Simulation summary

r2SCAN+rVV10 with HSE06 band edges gives the Cu(110)/Y3Al5O12(110) interface (remark: this method failed a lab check: a barrier's change between two metals on one substrate) an electron barrier of 2.26 eV and a hole barrier of 3.99 eV.